DFT results

| compound | space group | case | theory | strain normal to the (0001) plane [%] |
|---|---|---|---|---|
| RbScTe2 | P63/mmc | +1.6% biaxial strain in the (0001) plane | r²SCAN | -1.021 |
| HfPtSe3Te | P3m1 | -0.75% isotropic strain within the (0001) plane | r²SCAN+D3(BJ) | 0.689 |